DFT results

HSE06@PBE run on InGaAl2Sb4 [P-42m] finished: calculated band-gap energy = 0.8 eV